Calculated properties

Task: estimate the r2SCAN+rVV10 result for CaAs2P (P-1).
Answer: formation enthalpy -0.71 eV atom⁻¹